Calculated properties

PET-OMat-S (machine-learned potential) gives Mn2Fe4CoNi5 (Pmm2) (under uniaxial strain of -0.5% in the [010] direction) a volume of 11.1 A^3/atom.

r2SCAN meta-GGA predicts that MgInF5 (C2/c) has a volume of 13.0 A^3/atom.

SevenNet-0 (machine-learned potential) predicts that CuMn2InS4 (I-42m) has a volume of 21.8 A^3/atom.

PET-OMat-S (machine-learned potential) predicts that BeCaO2 (I-42d) (+1.5% biaxial strain in the (001) plane) has a volume of 10.5 A^3/atom.